Calculated properties

Formula & Symmetry & Case & Theory & Remark & Result \\
\hline
RhRuZrSc & P4mm & - & HSE12 & doubtful & density of states within about 0.2 eV of the Fermi level 0.213 states/eV per atom; mean Fermi velocity 3.562 10⁵ m/s \\
FeB-type HfSi & Pnma & +1.5% equibiaxial strain in (100) & r2SCAN & - & density of states within about 0.2 eV of the Fermi level 0.207 states/eV per atom; energy relative to the unstrained cell 6.835 meV/atom; mean in-plane stress, positive in tension 4.269 GPa \\
NbAuAl2 & P4/mmm & +2% biaxial strain in the (100) plane, other dimensions held & optB88-vdW & - & density of states within about 0.2 eV of the Fermi level 0.342 states/eV per atom; mean Fermi velocity 4.788 10⁵ m/s; energy relative to the unstrained cell 11.67 meV/atom; mean in-plane stress, positive in tension 5.603 GPa \\
LuInB2O6 & R-3 & - & PBEsol & - & long-wavelength refractive index (mean over directions) 1.900; birefringence (extraordinary less ordinary index) -0.111 \\
ThRb$_2$Cl$_4$IBr & Cm & - & HSE06 & - & mean distance from the Rb site to its first shell of neighbours 3.907 Å \\
ZnTaHf & Ima2 & - & HSE06 & - & density of states within about 0.2 eV of the Fermi level 0.616 states/eV per atom \\
AlSbO$_4$ & P2$_1$/c & lattice parameters set to ScSbO$_4$ values & mTASK & - & computed smallest direct gap 2.253 eV \\
ZrAlSiN & P6$_3$mc & - & r2SCAN & - & volume 13.5 Å³ per atom \\
GeGaAsSe & P3m1 & - & r2SCAN+D3(BJ) & - & formation energy -0.35 eV per atom \\
AlGaPd$_2$Mg$_4$ & P$\bar{6}$m2 & - & SevenNet-l3i5 (machine-learned potential) & - & volume 18.3 Å³ per atom \\
BaCaZn & I4mm & - & HSE06 & doubtful: it includes the strain energy of another functional's geometry & formation energy -0.09 eV per atom \\
δ-SnAu & P6$_3$/mmc & uniaxial strain ∥ [1$\bar{1}$00]: +1% & PBEsol & - & lowest optical phonon at the zone centre (negative if imaginary) 52.83 cm⁻¹ \\